First-principles data

* ordered Sn₀.₇₅Si₀.₂₅ (I4̄2d): LAK (remark: doubtful: it includes the strain energy of another functional's geometry) E_form 0.5 eV/atom